Computed values

DFT-PBEsol gives Ag2AuIn (R3m) (lattice fixed to that of Ag2ZnIn) (remark: doubtful) a mean Fermi velocity of 10.34 10⁵ m/s. DFT-r2SCAN predicts that Cu2SbTe (P-6m2) (remark: doubtful) has a mean Fermi velocity of 8.268 10⁵ m/s. DFT-r2SCAN predicts that YZr2Al (P4/mmm) (remark: doubtful) has a mean Fermi velocity of 2.451 10⁵ m/s. DFT-r2SCAN predicts that SrPb2Bi (P4/mmm) (+0.8% biaxial strain in the (110) plane) has a mean Fermi velocity of 6.395 10⁵ m/s, an energy relative to the unstrained cell of 0.962 meV/atom and a mean in-plane stress, positive in tension of 0.603 GPa. DFT-PBEsol gives Nb2MoZn (P4/mmm) (uniaxial strain ε = -1.5% along [110]) (remark: doubtful) a mean Fermi velocity of 4.170 10⁵ m/s. optB86b-vdW gives Au2AgAl (P4/mmm) (remark: doubtful) a mean Fermi velocity of 9.825 10⁵ m/s. DFT-PBEsol predicts that In2PtAg (P4/mmm) (remark: doubtful) has a mean Fermi velocity of 9.400 10⁵ m/s. TASK predicts that L12-ordered Au3Cu has a mean Fermi velocity of 9.839 10⁵ m/s.